[rev-vdW-DF2] HCO adsorbed on Ir(111) precovered with 2.5 Me-amd per nm², 1.61 nm² cell, Me-amd: N,N'-dimethylacetamidinate: smallest bond length between C of the adsorbate and Ir of the surface = 1.94 angstrom, smallest bond length between O of the adsorbate and Ir of the surface = 2.22 angstrom, d(C–H) in the adsorbate = 1.12 angstrom, d(C–O) in the adsorbate = 1.27 angstrom